Computed values

Compound  Symmetry  Case  lab value  Theory  Calculated band gap [eV]
CdSn2As2  R-3m, no. 166  -  -  HSE12s  0.00
Na2PbGeSe4  Cm, no. 8  (010)-plane biaxial strain: +1.5%  -  LC-ωPBE  6.75
W3Mo  Immm  -  -  MS0  0.00
Ba2CaMgZn2Se6  C2/m, no. 12  -  -  DSH  3.43
Ga2O3  Pbcn  +1% biaxial strain in the (100) plane  unstrained Ga2O3 (C2/m): band gap 4.98 eV  LDA  2.45
Hf2CN4  P-3m1  -  -  GW (G0W0@r²SCAN)  3.60
LiBSe2  I-42d, no. 122  -  -  r²SCAN0  3.74
Sr8CoIrAu2  I4/mmm, no. 139  -  -  HSEsol  0.00